{"formula": "LaScHf2N4", "sg": "R-3m", "case": "(01-18) surface", "xc": "r2SCAN", "surface energy [J/m2]": 1.36}
{"formula": "Zr10In7N15", "sg": "P-3m1, #164", "xc": "PBEsol", "energy above competing phases [meV/atom]": 46}